{"formula": "(001)-oriented Mg₂ZnO₃ surface", "sg": "Immm", "case": "13.6 Å film", "xc": "DFT-PBE", "electron affinity [eV]": 2.94}
{"formula": "(010)-oriented InAl₂Sb₃ surface", "sg": "Imm2", "case": "6.7 Å film", "xc": "DFT-r2SCAN", "electron affinity [eV]": 4.77}
{"formula": "ordered Hf₀.₈Zr₀.₂Se₂", "sg": "C2/m", "case": "2D sheet, 2 layers", "xc": "vdW-DF-C09", "electron affinity [eV]": 5.15}
{"formula": "molybdenum(IV) sulfide", "case": "W substitutional on Mo in a sheet, 1 in 12", "xc": "HSE06@PBE", "electron affinity [eV]": 3.71}